DFT results

| Crystal | Symmetry | System | Method | Remark | Result |
|---|---|---|---|---|---|
| TiMnRhSn | F-43m | keeping the TiMnRhGe lattice | optB88-vdW | - | total magnetic moment per atom 0.0 μB/atom |
| Sc2InGaN4 | Cm | - | r2SCAN | - | atomic volume 11 Å^3/atom |
| La2Ni2O3N | Fmmm | - | GAM | - | total magnetic moment per atom 0.1 μB/atom |
| NaAgZnS2 | P3m1 | - | r2SCAN | doubtful: the gap is so narrow that the bands may be inverted | hole conductivity effective mass (directional harmonic mean) 0.319 m0 |
| Mg4Hg2Se4TeS | Cm | - | PBEsol | doubtful | hole conductivity effective mass (directional harmonic mean) 0.247 m0 |
| Ca2YMg3 | P4/mmm | - | PET-MAD-S 1.6 (machine-learned potential) | - | formation energy -0.1 eV/atom |
| Pt4Si3Ge5 | P-43m | - | TPSS | - | atomic volume 18 Å^3/atom |
| CaSrGe | F-43m | - | HSEsol | - | calculated Eg^dir 0.886 eV |
| CdY2Ag | P4/mmm | (001) plane strained biaxially by +1.2% | MACE-MPA-0 (machine-learned potential) | - | atomic volume 26 Å^3/atom |
| Ca2ThS4 | Cmmm | -3% uniaxial strain along [001] | LDA | - | calculated Eg^dir 2.264 eV |
| HfPt2Zn | P4/mmm | - | r2SCAN | - | atomic volume 16 Å^3/atom |
| KNaSbH | P3m1 | - | r2SCAN+D3(BJ)-ATM | - | atomic volume 28 Å^3/atom |